Simulation summary

## NiCd3Rb2F10 (space group No. 2)
PBE+U results
energy of formation: -2.55 eV/atom

## W2CrO9 (space group P4/mmm)
r2SCAN meta-GGA results
energy of formation: -1.87 eV/atom

## ordered In0.5Ga0.5Te (space group No. 187)
rSCAN results
remark: doubtful: it includes the strain energy of another functional's geometry
energy of formation: -0.43 eV/atom

## Ti3Pt2CuAl6 (space group Imm2)
DFT-LDA results
energy of formation: -0.63 eV/atom

## TiSSe (space group No. 164)
MACE-MPA-0 (machine-learned potential) results
remark: doubtful: it includes the strain energy of another functional's geometry
energy of formation: -1.07 eV/atom

## YTe (space group No. 216)
GGA-PBE results
energy of formation: -0.89 eV/atom

## GaInZn4O7 (space group No. 194)
r2SCAN meta-GGA results
remark: doubtful: it includes the strain energy of another functional's geometry
energy of formation: -1.74 eV/atom

## TiCoTa (space group No. 156)
AM05 results
remark: doubtful: it includes the strain energy of another functional's geometry
energy of formation: 0.04 eV/atom

## FeNi (space group Pm-3m)
GGA-PBE results
energy of formation: 0.07 eV/atom

## Co3Cr2O8 (space group No. 64)
PBE+U results
energy of formation: -1.53 eV/atom

## Co2RuSi6 (space group No. 164)
GGA-PBEsol results
remark: doubtful: it includes the strain energy of another functional's geometry
energy of formation: -0.47 eV/atom

## Bi8Ni3Tb4 (space group No. 115)
GGA-PBE results
energy of formation: -0.49 eV/atom

## Ga3N2Sb (space group No. 156)
GGA-PBE results
remark: doubtful: it includes the strain energy of another functional's geometry
energy of formation: -0.09 eV/atom

## AlPtMo6 (space group No. 200)
SevenNet-0 (machine-learned potential) results
energy of formation: -0.26 eV/atom

## HgSnSTe (space group No. 160)
MACE-MPA-0 (machine-learned potential) results
energy of formation: -0.11 eV/atom

## ordered HfSi0.75Ge0.25 (space group No. 10)
GGA-PBE results
energy of formation: -0.46 eV/atom

## SrPbBr4 (space group P4/nmm)
PET-MAD-S 1.6+D3(BJ) (machine-learned potential) results
energy of formation: -1.76 eV/atom

## SnPbS2 (space group No. 166)
r2SCAN meta-GGA results
remark: doubtful: it includes the strain energy of another functional's geometry
energy of formation: -0.54 eV/atom

## Na2LiFeF6 (space group P-3m1)
r2SCAN meta-GGA results
remark: doubtful: it includes the strain energy of another functional's geometry
energy of formation: -2.78 eV/atom

## TiTa2Al9 (space group Fmmm)
PET-OMat-S (machine-learned potential) results
energy of formation: -0.35 eV/atom

## MnSc4Si3 (space group No. 140)
GGA-PBE results
energy of formation: -0.69 eV/atom

## ScGaIn2Te6 (space group No. 187)
GGA-PBEsol results
energy of formation: -0.30 eV/atom

## ordered Sn0.25Si0.25Ge0.5 (space group No. 160)
revPBE+SOC results
energy of formation: 0.09 eV/atom

## Al2PCl (space group No. 187)
rev-vdW-DF2 results
energy of formation: -0.28 eV/atom

## ordered Mg0.5Zn0.5Te (space group No. 156)
GGA-PBE results
energy of formation: -0.65 eV/atom

## InNaI2O6 (space group No. 7)
GGA-PBEsol results
remark: doubtful: the cell's symmetry or starting geometry may have kept it from a lower structure
energy of formation: -0.74 eV/atom

## MgCd2Se3 (space group No. 156)
GGA-PBEsol results
energy of formation: -0.78 eV/atom

## TiNbCN (space group No. 8)
r2SCAN meta-GGA results
energy of formation: -1.27 eV/atom

## MnPrB3C (space group No. 55)
GGA-PBE results
energy of formation: -0.26 eV/atom

## Sn2CdAg5 (space group No. 25)
r2SCAN meta-GGA results
remark: doubtful: it includes the strain energy of another functional's geometry
energy of formation: 0.03 eV/atom

## HfSnSi2S8 (space group No. 47)
r2SCAN meta-GGA results
remark: doubtful: it includes the strain energy of another functional's geometry
energy of formation: -0.62 eV/atom

## Zr4NbN5 (space group R-3m)
r2SCAN meta-GGA results
energy of formation: -1.78 eV/atom